| formula | system | theory | remark | result |
|---|---|---|---|---|
| In-Ga-O in the amorphous phase (In:Ga at. ratio 2:1) | In atom (bonded to 6 O; to 7 O without the defect; 2.37 Å from the defect) at an O vacancy (charge +2; the missing O was bonded to 2 In and 2 Ga; nearest metals Ga at 2.3 Å, Ga at 2.3 Å, In at 2.4 Å, In at 2.4 Å and In at 3.6 Å) | HSE06 on r²SCAN geometries | such values missed their lab check, which had only other elements; a learned potential made the glass | ¹¹⁵In quadrupolar coupling constant C_Q 218 MHz |
| In-Zn-O in the amorphous phase (In:Zn at. ratio 2:1) | In atom (bonded to 5 O; 3.75 Å from the defect) at an O vacancy holding one H (charge +1; as H on metal; the missing O was bonded to 4 In and 1 Zn; nearest metals Zn at 2.1 Å, In at 2.3 Å, In at 2.3 Å, In at 2.5 Å and In at 2.7 Å) | HSE06 on r²SCAN geometries | such values missed their lab check, which had only other elements; a learned potential made the glass | ¹¹⁵In quadrupolar coupling constant C_Q -227 MHz |
| In2O3 in the amorphous phase | In atom (bonded to 6 O; 2.50 Å from the defect) at interstitial H (charge +1; as a hydroxyl; nearest metals In at 2.4 Å, In at 2.4 Å, In at 2.5 Å, In at 2.7 Å and In at 3.5 Å) | LAK on r²SCAN geometries | such values missed their lab check, which had only other elements; a learned potential made the glass; the structure isn't a minimum in HSE06 | ¹¹⁵In quadrupolar coupling constant C_Q 94 MHz |
| In-Zn-O in the amorphous phase (In:Zn at. ratio 5:1) | In atom (bonded to 6 O at 2.08 to 2.33 Å), pristine structure from quench run 6 | HSE06 on r²SCAN geometries | such values missed their lab check, which had only other elements; a learned potential made the glass | ¹¹⁵In quadrupolar coupling constant C_Q -194 MHz |
| amorphous indium gallium zinc oxide with an atomic ratio of In:Ga:Zn = 10:1:1 | In atom (bonded to 6 O; 3.06 Å from the defect) at interstitial H (charge -1; as H on metal; nearest metals In at 1.8 Å, In at 2.6 Å, In at 2.9 Å, In at 3.0 Å and In at 3.1 Å) | r²SCAN | such values missed their lab check, which had only other elements; a learned potential made the glass; the structure isn't a minimum in HSE06; usually not the lowest form at this charge | ¹¹⁵In quadrupolar coupling constant C_Q 360 MHz; electric-field-gradient (EFG) asymmetry η 0.88 |
| amorphous indium gallium zinc oxide with an atomic ratio of In:Ga:Zn = 3:1:1 | In atom (bonded to 6 O; 3.41 Å from the defect) at interstitial H (charge -1; as a hydroxyl; nearest metals Zn at 2.4 Å, In at 2.6 Å, Ga at 2.6 Å, In at 2.7 Å and In at 2.9 Å) | LAK on r²SCAN geometries | such values missed their lab check, which had only other elements; a learned potential made the glass; metals trap two of the electrons, and in HSE06 such forms are almost never as stable as charge +1; includes a lasting rearrangement of the glass | ¹¹⁵In quadrupolar coupling constant C_Q 337 MHz |
| amorphous In-Ga oxide (In:Ga = 1:1) | In atom (bonded to 5 O; 3.86 Å from the defect) at interstitial H (charge -1; as a hydroxyl; nearest metals In at 2.4 Å, Ga at 2.6 Å, In at 2.8 Å, Ga at 3.1 Å and Ga at 3.3 Å) | HSE06 on r²SCAN geometries | such values missed their lab check, which had only other elements; a learned potential made the glass; metals trap two of the electrons, and in HSE06 such forms are almost never as stable as charge +1 | ¹¹⁵In quadrupolar coupling constant C_Q -175 MHz |
| amorphous indium gallium zinc oxide with an atomic ratio of In:Ga:Zn = 4:1:1 | In atom (bonded to 5 O; to 6 O without the defect; 2.49 Å from the defect) at an O vacancy (charge +2; the missing O was bonded to 4 In; nearest metals In at 2.2 Å, In at 2.5 Å, In at 2.5 Å, In at 2.6 Å and In at 3.1 Å) | LAK on r²SCAN geometries | such values missed their lab check, which had only other elements; a learned potential made the glass | ¹¹⁵In quadrupolar coupling constant C_Q -260 MHz |